DFT results

HSE06 predicts that Na on Sr's site next to Na on Sr's site in tetragonal SrTiO3 [I4/mcm] (charge -1, spin 1/2, about C1 symmetry, nucleus: Sr with 12 O at 2.59 to 2.93 Å, 2.79 Å from the atom with the most spin) (remark: this charge is never the stable one; some of the distortion may be the host's own) has a ⁸⁷Sr quadrupole coupling e²Qq/h of -8.73 MHz, a nuclear quadrupole coupling asymmetry η of 0.30, a local spin population from Voronoi analysis of -0.003 electrons, a local s-channel spin population (PAW-sphere projection) of -0.002 electrons and a d-projected spin magnetization within the atom's PAW sphere of -0.002 electrons. rev-vdW-DF2 predicts that the reaction Ni(iPr-amd)2(g) + Al(C2H5)3(g) → NiAl(s) + HiPr-amd(g) + CH3CHCH2(g) + CH3CCH(g) + CH3CN(g) + 3 C2H4(g) + 3 H2(g) + 1/2 N2(g) (HiPr-amd: N,N'-diisopropylacetamidine, iPr-amd: N,N'-diisopropylacetamidinate) (remark: this method missed its lab check, putting depositions too far uphill) has a reaction energy without zero-point or thermal corrections of 4.96 eV, a Gibbs free energy change at 200 °C for gaseous reactants and products each at 1 bar of -2.14 eV, a Gibbs free energy change at 300 °C for gaseous reactants and products each at 1 bar of -3.40 eV and a Gibbs free energy change at 400 °C for gaseous reactants and products each at 1 bar of -4.65 eV. harmonic transition-state theory on rev-vdW-DF2 gives the surface reaction between Zn(C2H5)* and PtF6* giving Zn(C2H5)F* and PtF5* on platinum (111) (remark: this method missed its lab check on barriers; the path may rise further; only an estimate, as no saddle converged; further bonds break past the saddle) a log10 kb (s⁻¹ per site, unit coverages) at 300 °C of 7.3. rev-vdW-DF2 predicts that H2 on the (0001) face of ruthenium precovered by N,N′-dimethylacetamidinate at 1.9 per nm² (1.59 nm² cell, Me-amd: N,N'-dimethylacetamidinate) has a shortest interfacial H–Ru bond, adsorbate H to surface Ru of 1.71 angstrom and a d(H–H) in the adsorbate of 0.98 angstrom. rev-vdW-DF2//r2SCAN+rVV10 gives the reaction N-H* + NiCp2 → N-Ni(C5H5)* + CpH (first ligand exchange) on β-Si3N4(0001) with 6.0 NH2 and 6.0 NH per nm² (1.50 nm² cell) (remark: not checked against measurements) a precursor-state adsorption energy before reaction (negative = bound) of -0.44 eV and a best-site reaction energy including product desorption, from separated reactants to separated products (best of the sites found) of 0.30 eV. r2SCAN-D4/SMD//B3LYP-D4 gives the aqueous cleavage of the B-N bond of B(OH)2-NHBH2 (a cluster model of boron nitride) by water (3 further explicit waters, in pure water, associative path) (remark: this method missed its lab check; a structure keeps a stray imaginary mode) a relative Gibbs energy of intermediate 1 (adduct, 25 °C, separated reactants = 0) of 39.7 kJ mol⁻¹. PBEsol (partly with r2SCAN force constants) + T-matrix and Boltzmann transport predicts that the point defect H_N in BN [F-43m, No. 216] (1×10²⁰ cm⁻³ neutral defects, H displaced from the lattice site after relaxation) (remark: the same calculation in r2SCAN missed its lab check; from a small supercell, whose images affect the defect strongly; rough, as a distortion around the defect is nearly unstable) has a mode-averaged phonon-defect scattering rate at ν = 3 THz of 1.4 ns⁻¹, a mode-averaged phonon-defect scattering rate at ν = 4 THz of 5.1 ns⁻¹, a mode-averaged phonon-defect scattering rate at ν = 6 THz of 45 ns⁻¹, a mode-averaged phonon-defect scattering rate at ν = 8 THz of 250 ns⁻¹, a mode-averaged phonon-defect scattering rate at ν = 12 THz of 280 ns⁻¹ and a mode-averaged phonon-defect scattering rate at ν = 16 THz of 160 ns⁻¹. rev-vdW-DF2 on r2SCAN+rVV10 geometries predicts that the reaction Sn-O + NH3 → Sn-NH2 + H-O of one molecule with one Sn-O bond in ZnSnO3 in the amorphous state (one typical site: 2.03 Å bond, attacked Sn with 6 O neighbors, leaving O with 1 Zn and 2 Sn neighbors, angles to the bond 106° and 128°) (remark: barely checked against measurements; a learned potential made the glass; other bonds change too; probably about 0.2 eV too low, to judge by coupled cluster on molecules; the search is unsure in glasses with a metal; includes the molecule's move from another atom, where it may react more easily; a higher saddle may lie on the way) has a ΔE‡ relative to the molecule's lowest minimum beside the bond of 1.19 eV. transition-state theory on r2SCAN+rVV10 predicts that the etch step (*Ge)GeF3 → *GeF + GeF2(g) (GeF2 leaving; once the site has reacted with 2 F2) on Si0.5Ge0.5(100)-(2×1), with one F on each dimer atom (1.22 nm² slab cell) (remark: this method missed its lab check on barriers; one random arrangement of the alloy; other bonds change too; the products lie above the transition state) has a log10 of the rate constant for crossing the barrier (in s⁻¹) at 25 °C of -7.1, a log10 of the rate constant for crossing the barrier (in s⁻¹) at 250 °C of 1.7 and a log10 of the rate constant for crossing the barrier (in s⁻¹) at 600 °C of 6.5. optB88-vdW//rev-vdW-DF2 predicts that SiF2CH3(ads) → SiFCH3(ads) + F(ads) on tetragonal MoSi2(110) (Mo/Si termination) (remark: the same calculation in rev-vdW-DF2 missed its lab check) has a forward barrier Ea,fwd, referenced to the adsorbed reactant of 0.65 eV. LAK on r2SCAN geometries predicts that AlP (space group F-43m) doped with 3.8×10²⁰ cm⁻³ C occupying 1.56% of the Al sublattice (periodic neutral impurities, r2SCAN lattice of the undoped host, spin-orbit coupling neglected) (remark: not checked against measurements; other states lie between the host-like edges) has a theoretical Eg between filled and empty bands (doped supercell, sampled k-points) of 0.070 eV. BEEF-vdW on rev-vdW-DF2 geometries predicts that an ordered monolayer of the alcohol C12H26O (R-OH → RO* + H*, R = dodecyl, H* on a surface anion) on bare (10-10)-oriented AlN surface (remark: this kind of calculation missed its lab check) has a coverage Γ of lowest E per molecule (tested at 2.59, 3.24 and 4.32) of 3.24 molecules/nm². harmonic transition-state theory on rev-vdW-DF2 predicts that Ir(acac)3(ads) → Ir(CH3C(O)CC(CH3)O)(acac)2(ads) + H(ads) on CO-precovered Ir(211) (5.5 CO/nm²) (1.82 nm² cell, acac: acetylacetonate) (remark: this method missed its lab check on clean surfaces' barriers; any barrier to entering the layer is left out; may be too fast, as any rise to the separated fragments isn't counted) has a log10 of the reactive uptake coefficient at 300 °C, excluding site blocking by the layer of 0.0. HSE06 on r2SCAN geometries gives an In atom (bonded to 6 O; 3.16 Å from the defect) at interstitial H (charge +1; as a hydroxyl; nearest metals Ga at 2.4 Å, In at 2.6 Å, Ga at 2.6 Å, In at 2.9 Å and In at 2.9 Å) in amorphous 3:1:1 indium-gallium-zinc oxide (remark: such values missed their lab check, which had only other elements; a learned potential made the glass) a ¹¹⁵In nuclear quadrupole coupling constant (C_Q) of 171 MHz. transition-state theory on r2SCAN+rVV10 predicts that a lone Pt ad-atom on Al(100) (remark: this method missed its lab check on barriers; the adatom is partly embedded, or the surface buckles under it) has a jump rate per path along the easiest diffusion direction at 25 °C of 1e-26 s⁻¹, a jump rate per path along the easiest diffusion direction at 100 °C of 5.8e-19 s⁻¹, a jump rate per path along the easiest diffusion direction at 250 °C of 4e-10 s⁻¹ and a jump rate per path along the easiest diffusion direction at 400 °C of 3.2e-05 s⁻¹. PBEsol predicts that boundary diffusion of N in fcc Cu along the Σ11 (113)[1-10] symmetric tilt boundary (remark: the same calculation in r2SCAN missed its lab check) has a solute segregation energy from the preferred site in bulk copper (negative for binding) of -0.62 eV.